First-principles data

Experiment gives MgS (Fm-3m) a cohesive energy of 185 kcal/mol (298 K).
Q: What does AFQMC give for MgS (F-43m)?
A: The cohesive energy is 3.983 eV/atom.

In experiments on Cr (Im-3m), the band gap is 0 eV (bcc, a metal, no gap).
Task: estimate the HSE12s result for Cr (Im-3m).
Answer: theoretical band gap 0.0 eV

Task: estimate the sX-LDA result for the (11-20) surface of NaLiBe2As2 (P-3m1) (7.6 Å film).
Answer: theoretical smallest direct gap 1.814 eV

Q: What does PBEsol+DMFT give for Ga substituting for Mn in Cu2MnZrS4 (Fmm2) (1 in 4)?
A: The largest lasting moment of a d shell in the paramagnet is 4.652 μB and the largest instantaneous moment of a d shell is 4.691 μB.

Task: estimate the BEEF-vdW result for the (001) surface of NiCu3 (Pmmn) (12.9 Å film) (remark: doubtful: it includes the strain energy of another functional's geometry).
Answer: surface energy 1.4 J/m²

Task: estimate the r2SCAN+rVV10 result for a sheet of VZr3S8 (R-3m) (1 monolayer).
Answer: work function 6.3 eV

Task: estimate the r2SCAN meta-GGA result for PdIr2Y3 (Cmmm).
Answer: density of states within about 0.4 eV of the Fermi level 0.428 states/eV per atom

Q: What does HSE03 give for monoclinic Ga2S3?
A: The median energy of the optical transitions is 6.971 eV.

Q: What does r2SCAN+rVV10 give for a neutral O interstitial in YPd3Se4 (Pm-3n) (32-atom cell) (remark: doubtful: the moment doesn't fit the electron count, so bands are partly filled on this k-mesh)?
A: The net spin moment of the cell is 0.606 μB and the largest spin moment on one atom is 0.551 μB.

Task: estimate the r2SCAN meta-GGA result for substitutional Pb on the Sn site in SnZnAsSb (Cc) (substituted fraction x = 1/8).
Answer: substitution energy 0.4 eV

Q: What does HSE06 hybrid DFT give for InAlBP3 (Pmn21)?
A: The theoretical smallest direct gap is 1.152 eV.

Task: estimate the DFT (PBEsol) result for a NiNbB2(001) slab (Pnma) (d_slab = 4.1 Å).
Answer: density of states within about 0.2 eV of the Fermi level 0.647 states/eV per atom